At the r²SCAN with HSE06 band edges level, Mn at the Sr position (Mn_Sr) in tausonite (TiSrO3) (remark: a further charge may be stable; this method missed its lab check) shows a highest stable charge state of 2 e and a lowest stable charge state of 0.00 e.
According to r2SCAN meta-GGA, a Zn atom (bonded to 4 O; 3.49 Å from the defect) at an O vacancy (charge 0; the missing O was bonded to 1 Ga and 3 Zn; nearest metals Zn at 1.4 Å, Ga at 1.7 Å, Zn at 2.5 Å, Zn at 2.7 Å and Zn at 2.8 Å) in amorphous GaZnO_x (Ga/Zn = 1/2) (remark: not checked against measurements; a learned potential made the glass; with the core hole its sign may differ) has an initial-state Zn 1s binding energy relative to the average for zinc in the defect-free film of 0.11 eV and a Zn 1s binding energy shift without final-state effects, relative to the same atom in the absence of the defect of -0.15 eV.
According to HSE06+D3(BJ), an O(Hf)3 dangling-bond defect near the a-HfO2/ML-MoS2 interface (1.4 Å into the amorphous HfO2 from interface 2, total charge +1, reaction: O-H + H on an anion → bare O + H2) (remark: one path at one site in one model; not checked against measurements) has an energy of the initial state relative to the neutral dangling bond alone, H2 in the gas and a hole at the valence edge of monolayer MoS2 of -5.57 eV.
At the binary-encounter-Bethe (BEB) theory on Hartree-Fock orbitals with an ωB97M-V threshold level, gaseous SiF3(OPh) (name: trifluoro(phenoxy)silane) (remark: this method missed its lab check) shows a peak total electron-impact ionisation cross-section of 17.2 Å².
At the r2SCAN meta-GGA level, an O atom (bonded to 1 In and 3 Zn; 3.48 Å from the defect) at an O vacancy with one H 3.3 Å away (charge -1; as H on metal; the missing O was bonded to 3 In and 1 Zn; the metals nearest to the vacant site are In at 1.7 Å, In at 2.1 Å, In at 2.5 Å, In at 2.7 Å and Zn at 3.7 Å) in amorphous In-Ga-Zn oxide (In:Ga:Zn = 3:1:2) (remark: not checked against measurements; a learned potential made the glass; it may ionize in a larger cell; metals trap two of the electrons, and in HSE06 such forms are almost never as stable as charge +1; without the cell's charged background, about 0.2 eV higher per unit of positive charge; with the core hole its sign may differ) shows an initial-state O 1s binding energy relative to the average for oxygen in the defect-free film of 0.04 eV and an O 1s binding energy shift without final-state effects, relative to the same atom in the absence of the defect of -0.21 eV.
At the r2SCAN meta-GGA level, an In atom (with a share of the trapped electrons; neighbours O at 2.07, 2.21, 2.34 and 2.47 Å; nearest metal In at 2.72 Å; 2.84 Å from the defect) at interstitial H (charge -1; as a hydroxyl; nearest metals Ga at 2.3 Å, Zn at 2.6 Å, Ga at 2.6 Å, In at 2.8 Å and In at 2.8 Å) in non-crystalline In–Ga–Zn oxide with [In]:[Ga]:[Zn] = 2:1:3 (remark: a learned potential made the glass; metals trap two of the electrons, and in HSE06 such forms are almost never as stable as charge +1; includes a lasting rearrangement of the glass) shows a number of s electrons gained within the atom's sphere on introducing the defect of 0.13.
According to r²SCAN on r²SCAN+rVV10 geometries, a C atom (bonded to 3 H and C) of intact adsorbed HexSH on hydroxylated anatase TiO2(001), with 4.7 terminal OH per nm² (coverage 0.78 per nm²) (remark: the real surface's full reconstruction is left out) has a C Bader charge (ground state) of 0.03 e, a Bader charge of C with the core hole (hole charge included) of -1.09 e and a number of electrons gained by the adsorbate on core-hole formation from Bader analysis, which overestimates the charge transfer of 0.06.
At the DD-PBE0 on HSE06 geometries level, the complex formed by Zr at the Al position and interstitial H (Zr_Al–H_i) in sapphire (Al2O3) (charge +1, spin 1/2, about C1 symmetry, nucleus: O with 4 Al at 1.88 to 1.99 Å and 1 H at 2.15 Å, 2.15 Å from the atom with the most spin) (remark: this charge is never the stable one) shows an isotropic ¹⁷O HFCC of -17.6 MHz, a ¹⁷O dipolar hyperfine coupling T (A∥ = a_iso + 2T) of -5.88 MHz, a ¹⁷O NQCC of 2.13 MHz and an atomic spin population (Voronoi partitioning) of 0.031 electrons.
At the DD-PBE0 on HSE06 geometries level, the complex formed by Al at the Hf position and La at the Hf position (Al_Hf–La_Hf) in baddeleyite-type HfO2 (charge -1, spin 1/2, about C1 symmetry, nucleus: Hf with 7 O at 2.06 to 2.21 Å, 3.06 Å from the atom with the most spin) (remark: this charge is never the stable one) shows an atomic spin population (Voronoi partitioning) of -0.005 electrons.
According to CCSD(T)//ωB97X-D3(BJ), gaseous GaCl(NEt2) (name: chloro(diethylamido)gallium) (remark: not checked against measurements) has an IP_vert of 8.16 eV, a VEA of 1.66 eV, an EA_ad of 2.38 eV and an E(neutral) − E(anion) at the anion's equilibrium geometry of 2.98 eV.
At the harmonic transition-state theory on r²SCAN+rVV10//rev-vdW-DF2 level, the elementary step MoO2Cl2(ads) + SiI3(ads) → MoO2Cl(ads) + SiClI3(ads) on Si-terminated hexagonal MoSi2(10-11) (remark: the same calculation in rev-vdW-DF2 missed its lab check on barriers; a lower path, on which other bonds change too, may exist) shows a log10(k_rev/s⁻¹) at 300 °C, per site at unit coverages of -0.5.
At the r²SCAN on r²SCAN+rVV10 geometries level, a C atom (bonded to 3 H and O; one of 4 alike) of intact adsorbed Hf(OMe)4 on fully NH-covered TiN(111), with NH on the N sites that continue the bulk lattice (adsorbate coverage of 1.08 per nm²) (remark: an idealized termination) shows a C Bader charge (ground state) of 0.57 e and an initial-state ΔBE(C 1s) range across like atoms (max − min) of 0.31 eV.